| compound | symmetry | functional | result |
|---|---|---|---|
| Hf1 Sc1 Ti1 | No. 63 | r2SCAN | main component V<sub>zz</sub> of the EFG tensor at Sc -3.38 ×10²¹ V/m²; quadrupole asymmetry parameter for scandium 0.94; unsigned quadrupole coupling constant (QCC) of Sc 18.0 MHz; max. NQR freq. (Sc) 3.49 MHz; main component V<sub>zz</sub> of the EFG tensor at Hf -9.90 ×10²¹ V/m²; quadrupole asymmetry parameter for hafnium 0.88 |
| Co1 Cr1 Cs2 S4 | No. 70 | r²SCAN+rVV10 | main component V<sub>zz</sub> of the EFG tensor at Cs -2.22 ×10²¹ V/m²; quadrupole asymmetry parameter for cesium 0.75; unsigned quadrupole coupling constant (QCC) of Cs 0.184 MHz; max. NQR freq. (Cs) 0.037 MHz; main component V<sub>zz</sub> of the EFG tensor at Co 7.08 ×10²¹ V/m²; quadrupole asymmetry parameter for cobalt 0.79 |
| Ac1 Se6 Tl3 Y2 | No. 12 | r²SCAN+rVV10 | main component V<sub>zz</sub> of the EFG tensor at Y 0.76 ×10²¹ V/m²; quadrupole asymmetry parameter for yttrium 0.53; main component V<sub>zz</sub> of the EFG tensor at Ac 12.1 ×10²¹ V/m²; quadrupole asymmetry parameter for actinium 0.31 |
| Fe1 Mg30 O32 Zn1 | No. 123 | r²SCAN+U | main component V<sub>zz</sub> of the EFG tensor at Zn 0.185 ×10²¹ V/m²; quadrupole asymmetry parameter for zinc 0.40; unsigned quadrupole coupling constant (QCC) of Zn 0.546 MHz; max. NQR freq. (Zn) 0.159 MHz; main component V<sub>zz</sub> of the EFG tensor at Fe 19.8 ×10²¹ V/m²; quadrupole asymmetry parameter for iron 0.08 |
| Ba2 Se4 Zr1 | No. 11 | r²SCAN+rVV10 | main component V<sub>zz</sub> of the EFG tensor at Zr 4.27 ×10²¹ V/m²; quadrupole asymmetry parameter for zirconium 0.20; unsigned quadrupole coupling constant (QCC) of Zr 18.2 MHz; max. NQR freq. (Zr) 5.40 MHz |
| Na1 O10 Te4 Y1 | No. 133 | r2SCAN | main component V<sub>zz</sub> of the EFG tensor at Na 1.43 ×10²¹ V/m²; quadrupole asymmetry parameter for sodium 0.00; unsigned quadrupole coupling constant (QCC) of Na 3.61 MHz; max. NQR freq. (Na) 1.80 MHz; main component V<sub>zz</sub> of the EFG tensor at Y 2.74 ×10²¹ V/m²; quadrupole asymmetry parameter for yttrium 0.22 |
| N1 Sc2 Zn1 Zr1 | No. 123 | r2SCAN | main component V<sub>zz</sub> of the EFG tensor at Sc -7.41 ×10²¹ V/m²; quadrupole asymmetry parameter for scandium 0.32; unsigned quadrupole coupling constant (QCC) of Sc 39.4 MHz; max. NQR freq. (Sc) 8.36 MHz; main component V<sub>zz</sub> of the EFG tensor at Zr -16.5 ×10²¹ V/m²; quadrupole asymmetry parameter for zirconium 0.00 |
| Ag1 Ce1 Na1 S3 | No. 11 | r2SCAN | main component V<sub>zz</sub> of the EFG tensor at Ce 7.97 ×10²¹ V/m²; quadrupole asymmetry parameter for cerium 0.37 |
| Au1 Pd1 Rh1 Sn1 | No. 47 | r2SCAN | main component V<sub>zz</sub> of the EFG tensor at Rh -7.72 ×10²¹ V/m²; quadrupole asymmetry parameter for rhodium 0.05; main component V<sub>zz</sub> of the EFG tensor at Pd -7.86 ×10²¹ V/m²; quadrupole asymmetry parameter for palladium 0.19; unsigned quadrupole coupling constant (QCC) of Pd 125 MHz; max. NQR freq. (Pd) 37.3 MHz |
| Al1 Ba2 P1 Si1 | No. 11 | r²SCAN+rVV10 | main component V<sub>zz</sub> of the EFG tensor at Al 4.67 ×10²¹ V/m²; quadrupole asymmetry parameter for aluminum 0.24; unsigned quadrupole coupling constant (QCC) of Al 16.6 MHz; max. NQR freq. (Al) 4.91 MHz; main component V<sub>zz</sub> of the EFG tensor at Si 1.00 ×10²¹ V/m²; quadrupole asymmetry parameter for silicon 0.54 |
| C<sub>11</sub>H<sub>16</sub>N<sub>2</sub>O<sub>2</sub>SiW | No. 2 | r²SCAN+rVV10 | main component V<sub>zz</sub> of the EFG tensor at W 9.22 ×10²¹ V/m²; quadrupole asymmetry parameter for tungsten 0.61; main component V<sub>zz</sub> of the EFG tensor at Si 2.33 ×10²¹ V/m²; quadrupole asymmetry parameter for silicon 0.26 |
| BaYTe2 | R3m | r²SCAN+rVV10 | main component V<sub>zz</sub> of the EFG tensor at Ba -7.88 ×10²¹ V/m²; quadrupole asymmetry parameter for barium 0.00; unsigned quadrupole coupling constant (QCC) of Ba 45.0 MHz; max. NQR freq. (Ba) 22.5 MHz; main component V<sub>zz</sub> of the EFG tensor at Y -1.02 ×10²¹ V/m²; quadrupole asymmetry parameter for yttrium 0.00 |
| In6 La1 Y2 | No. 191 | r2SCAN | main component V<sub>zz</sub> of the EFG tensor at In 4.08 ×10²¹ V/m²; quadrupole asymmetry parameter for indium 0.77; unsigned quadrupole coupling constant (QCC) of In 76.2 MHz; max. NQR freq. (In) 12.1 MHz |
| C2 Sc2 Zr1 | No. 166 | r2SCAN | main component V<sub>zz</sub> of the EFG tensor at Sc 0.67 ×10²¹ V/m²; quadrupole asymmetry parameter for scandium 0.00; unsigned quadrupole coupling constant (QCC) of Sc 3.56 MHz; max. NQR freq. (Sc) 0.763 MHz; main component V<sub>zz</sub> of the EFG tensor at Zr -1.59 ×10²¹ V/m²; quadrupole asymmetry parameter for zirconium 0.00 |
| Fe1 Mn1 Pd4 | No. 65 | r2SCAN | main component V<sub>zz</sub> of the EFG tensor at Mn -1.39 ×10²¹ V/m²; quadrupole asymmetry parameter for manganese 0.13; unsigned quadrupole coupling constant (QCC) of Mn 11.1 MHz; max. NQR freq. (Mn) 3.32 MHz; main component V<sub>zz</sub> of the EFG tensor at Fe -1.89 ×10²¹ V/m²; quadrupole asymmetry parameter for iron 0.38 |
| As4 La2 Ni1 Pt3 | No. 115 | r2SCAN | main component V<sub>zz</sub> of the EFG tensor at La 1.15 ×10²¹ V/m²; quadrupole asymmetry parameter for lanthanum 0.12; unsigned quadrupole coupling constant (QCC) of La 5.73 MHz; max. NQR freq. (La) 1.23 MHz; main component V<sub>zz</sub> of the EFG tensor at Ni 0.51 ×10²¹ V/m²; quadrupole asymmetry parameter for nickel 0.00 |